Calculations on the Hf8Sn(100) surface in I4/mmm (film thickness 9.5 Å) with HSE06 hybrid DFT (remark: doubtful: it includes the strain energy of another functional's geometry) yield a specific surface energy of 2.12 J/m².
With r²SCAN+SOC, we obtain for the TaRu3Si2(101) surface in P4/mmm (film thickness 11.1 Å) an electron work function of 4.27 eV.